When MnRu3Al2 (P4/mmm) is calculated with PBEsol (remark: not the ground state), the longitudinal sound velocity vl (polycrystalline) is 6.697 km s⁻¹, the shear sound speed (polycrystalline) is 3.747 km s⁻¹ and the Debye temperature from elastic constants is 528.3 K.
When a two-dimensional structure of Sb2SeS2 (under an in-plane biaxial strain of +3%) is calculated with PBEsol, the E_vac − E_CBM is 4.56 eV.
We ran PBEsol on silver copper indium sulfide (Ag2CuInS4) (#121) (-0.8% (001) biaxial strain) (remark: doubtful: the average over energy may be far from the value at the Fermi level itself, and can even change the other way) and found that its DOS near EF (about ±0.2 eV) is 0.649 states/eV per atom.
When magnesium tin zinc oxide (MgSn2ZnO4) (#44) is calculated with vdW-DF-cx (remark: doubtful), the hole effective mass (harmonic mean over directions) is 0.931 mₑ.
When C2F4 (#14) is calculated with HSE06+D3, the shortest center-to-vertex distance in the C coordination polyhedron is 1.317 Å and the longest C bond length in the first coordination shell is 1.318 Å.
When magnesium palladium lead arsenide (Mg6Pd8PbAs) (#10) is calculated with r²SCAN, the DOS near EF (about ±0.4 eV) is 0.356 states/eV per atom.
When magnesium vanadium oxide (MgV5O12) (#5) (+2% [100] uniaxial strain) is calculated with HSE06, the a-axis lattice constant is 10.20 Å, the lattice constant b is 8.960 Å, the unit-cell edge length c is 5.774 Å, the mass density is 3.181 g/cm3, the average nearest-neighbor distance ⟨dNN⟩ is 1.716 Å and the shortest center-to-vertex distance in the Mg coordination polyhedron is 2.066 Å.
We ran r²SCAN on AgC2N3 (Pnma) (+1.5% biaxial strain in the (001) plane) and found that its me* is 0.71 mₑ.
When TiAu2 (I4/mmm) (+3.6% shear strain between [100] and [001]) is calculated with TM, the DOS near EF (about ±0.2 eV) is 0.503 states/eV per atom, the mean Fermi speed is 2.667 10⁵ m/s, the spin polarisation near the Fermi level is 40.96 %, the maximum site-projected spin moment is 0.313 Bohr magnetons, the strain energy Es is 5.836 meV per atom and the shear stress component is 3.157 GPa.
We ran PBEsol on B2 FeCo (-0.8% [001] uniaxial strain) and found that its DOS near EF (about ±0.2 eV) is 0.828 states/eV per atom, its mean Fermi speed is 3.595 10⁵ m/s, its spin polarisation near the Fermi level is -62.45 %, its maximum site-projected spin moment is 2.709 Bohr magnetons, its magnetocrystalline anisotropy energy (MAE, easy axis positive) is -0.005 meV per atom and its K_MCA (> 0 for an easy axis) is -0.079 MJ/m³. In the lab, unstrained Fe0.5Co0.5 (alloy) shows a magnetic anisotropy constant of -0.0068 MJ/m³ (293 K, K1). In the lab, unstrained FeCo (Pm-3m) shows an ordered moment of 2.9 μB (for Fe, ordered alloy, neutron diffraction and magnetometer).
We ran LDA+SOC on the Ce-Ni-Al compound CeNi2Al3 (#191) and found that its DOS near EF (about ±0.2 eV) is 1.131 states/eV per atom.
When lanthanum yttrium indium selenide (LaY2In3Se6) (#12) (C2/m-ordered, unlike-pair fraction 56%) is calculated with HSE06, the total energy with respect to the C2/m configuration with 67% unlike-atom pairs is -0.874 meV per atom.